formula  space group  system  method  V/N [Å³/atom]
LuCoIrGe2  I-4m2  -0.75% biaxial strain in the (001) plane  DFT (r2SCAN)  16.1
ZrGe3S2Se6  No. 6  -  r²SCAN+D3(BJ)  23.5
ZnIn2  No. 65  -  r²SCAN+D3(BJ)  21.8
Y4HfZrN6  C2/m  -3.6% biaxial strain in the (001) plane  DFT (r2SCAN)  12.8